DFT results

reaction Ru(chd)(CO)* → Ru(chd)* + CO* on Ru(0001), chd: 1,3-cyclohexadiene
functional: harmonic transition-state theory on rev-vdW-DF2
remark: this method missed its lab check on barriers
log10 k_f(200 °C) in s⁻¹: 7.9
log10 k_f(300 °C) in s⁻¹: 9.0
log10 k_f(400 °C) in s⁻¹: 9.7
lg(k_rev/s⁻¹) at 300 °C, site-normalised, unit coverages: 8.6

the reaction Al(acac)(CH3)2* → Al(CH3)2* + acac* on Rh(211), acac: acetylacetonate
functional: harmonic transition-state theory on RPBE//rev-vdW-DF2
remark: only an estimate, as no saddle converged; the reactant is unbound in this method, so this means little
log10 k_f(200 °C) in s⁻¹: 3.3
log10 k_f(300 °C) in s⁻¹: 4.8
log10 k_f(400 °C) in s⁻¹: 5.9

CH3OH(a) → CH2OH(a) + H(a) on the Mo(110) surface with a preadsorbed bromine density of 6.2 atoms/nm², supercell area of 1.12 nm²
functional: harmonic transition-state theory on optB88-vdW//rev-vdW-DF2
remark: the same calculation in rev-vdW-DF2 missed its lab check on clean surfaces' barriers
log10 k_f(200 °C) in s⁻¹: 1.8
log10 k_f(300 °C) in s⁻¹: 3.6
log10 k_f(400 °C) in s⁻¹: 4.9
lg(k_rev/s⁻¹) at 300 °C, site-normalised, unit coverages: 4.1

Cp(ads) → cyclo[CCHCHCHCH](ads) + H(ads) on the Ir(211) surface
functional: harmonic transition-state theory on RPBE//rev-vdW-DF2
log10 k_f(200 °C) in s⁻¹: -1.6
log10 k_f(300 °C) in s⁻¹: 1.1
log10 k_f(400 °C) in s⁻¹: 3.0
lg(k_rev/s⁻¹) at 300 °C, site-normalised, unit coverages: 4.1